DFT results

With GFN1-xTB (tight binding), we obtain for Ag7Al (space group Fmmm) (+4.5% shear, axes [010] and [100]) an E_strain of 3.971 meV atom⁻¹ and a shearing stress of 1.454 GPa.
With r2SCAN+rVV10, we obtain for Ni2Se3 (space group Cmcm) an enthalpy of formation of -0.25 eV atom⁻¹.
With MVS, we obtain for GaNF (space group C2/m) an effective mass of electrons of 0.84 m_e.
Calculations on YC2 (space group C2/m) with SG4 yield a DOS within ~0.2 eV of EF of 0.119 states/eV per atom.